Simulation summary

DFT-r2SCAN predicts that Ce$_4$Rh$_4$Si$_3$ (C2/c, #15) has a magnetic moment of 0.31 μ_B/atom.